First-principles data

When Sc5RhGa4 (P4/mmm) is calculated with PBEsol (remark: without LO-TO splitting), the top zone-centre optical mode is 282 1/cm.
We ran rVV10 on FeCoTe4 (P2/m, #10) (remark: without LO-TO splitting) and found that its top zone-centre optical mode is 222 1/cm.
When CrCo5Ga4 (P4/mmm, #123) is calculated with r²SCAN (remark: without LO-TO splitting), the top zone-centre optical mode is 314 1/cm.
When Sc3Ag2Ga4 (C2/m, #12) is calculated with PBEsol (remark: without LO-TO splitting), the top zone-centre optical mode is 242 1/cm.
We ran MACE-MPA-0 (machine-learned potential) on Ta4WMo5 (P4/mmm, #123) (remark: without LO-TO splitting) and found that its top zone-centre optical mode is 249 1/cm.
We ran PBEsol on YSc2N3 (P2_1/m, #11) (remark: without LO-TO splitting) and found that its top zone-centre optical mode is 621 1/cm.
We ran PBEsol on Sc4Rh2AuCu (R-3m, #166) (remark: without LO-TO splitting) and found that its top zone-centre optical mode is 254 1/cm.
When Sc2PdGa3 (P6_3/mmc, #194) is calculated with PBEsol (remark: without LO-TO splitting), the top zone-centre optical mode is 283 1/cm.
We ran PBEsol on Ta2NiAl3 (P6_3/mmc, #194) (remark: without LO-TO splitting) and found that its top zone-centre optical mode is 552 1/cm.
When AgSnCrSe3 (Cmcm, #63) is calculated with PBEsol (remark: without LO-TO splitting), the top zone-centre optical mode is 265 1/cm.
When Pt2Pd8Sn (C2/m, #12) is calculated with PBEsol (remark: without LO-TO splitting), the top zone-centre optical mode is 209 1/cm.
We ran EAM (force field) on MgZrPtAg (F-43m, #216) (remark: without LO-TO splitting) and found that its top zone-centre optical mode is 299 1/cm.
We ran PET-OMat-S (machine-learned potential) on LiLuNiGe (F-43m) (remark: without LO-TO splitting) and found that its top zone-centre optical mode is 387 1/cm.
We ran PET-OMAD-S (machine-learned potential) on SrPdTe (I41md) (remark: without LO-TO splitting) and found that its top zone-centre optical mode is 194 1/cm.
When Zr3NbN3 (Cmcm) is calculated with PBEsol (remark: without LO-TO splitting), the top zone-centre optical mode is 568 1/cm.
When Sc5IrIn4 (P4/mmm) is calculated with MACE-MPA-0 (machine-learned potential) (remark: without LO-TO splitting), the top zone-centre optical mode is 233 1/cm.
We ran PET-OMat-S (machine-learned potential) on V2MoB4 (Immm, #71) (remark: without LO-TO splitting) and found that its top zone-centre optical mode is 800 1/cm.
When Au3Cu2 (I4/mmm, #139) is calculated with EAM (force field) (remark: without LO-TO splitting), the top zone-centre optical mode is 211 1/cm.
We ran SevenNet-l3i5+D3(BJ) (machine-learned potential) on La2LuScO6 (P3m1, #156) (remark: without LO-TO splitting) and found that its top zone-centre optical mode is 602 1/cm.
We ran PBEsol on In2GaPSb2 (I-4m2, #119) (remark: without LO-TO splitting) and found that its top zone-centre optical mode is 283 1/cm.
When Co3Pt2Al (P4/mmm, #123) is calculated with PBEsol (remark: without LO-TO splitting), the top zone-centre optical mode is 328 1/cm.
We ran PBEsol on SrLa4 (I4/mmm, #139) (remark: without LO-TO splitting) and found that its top zone-centre optical mode is 96 1/cm.
When RuInI6 (C2) is calculated with MACE-MPA-0+D3(BJ) (machine-learned potential) (remark: without LO-TO splitting), the top zone-centre optical mode is 175 1/cm.
When GaAl3BAs5 (R3m, #160) is calculated with PET-OMAD-S+D3(BJ) (machine-learned potential) (remark: without LO-TO splitting), the top zone-centre optical mode is 636 1/cm.
When Rb2VF2Br4 (I4/mmm, #139) is calculated with MACE-MPA-0 (machine-learned potential) (remark: without LO-TO splitting), the top zone-centre optical mode is 653 1/cm.
When Mn8Co (I4/mmm) is calculated with MEAM (force field) (remark: not the ground state; without LO-TO splitting), the top zone-centre optical mode is 215 1/cm.
When ZrNb3Al2C2 (P3m1, #156) is calculated with PET-OMAD-S (machine-learned potential) (remark: without LO-TO splitting), the top zone-centre optical mode is 644 1/cm.
When Sr6MgAg (I4/mmm, #139) is calculated with MACE-MPA-0 (machine-learned potential) (remark: without LO-TO splitting), the top zone-centre optical mode is 159 1/cm.
When Hf2WIrO8 (Cmm2) is calculated with PBEsol (remark: without LO-TO splitting), the top zone-centre optical mode is 777 1/cm.
We ran PBEsol on Mg2La3Ag (P4/mmm, #123) (remark: without LO-TO splitting) and found that its top zone-centre optical mode is 204 1/cm.
We ran PET-MAD-S 1.6+D3(BJ) (machine-learned potential) on LiBi3O4At2 (Amm2) (remark: without LO-TO splitting) and found that its top zone-centre optical mode is 519 1/cm.
We ran PET-OMAD-S (machine-learned potential) on Ta3WRu2 (Imma, #74) (remark: without LO-TO splitting) and found that its top zone-centre optical mode is 213 1/cm.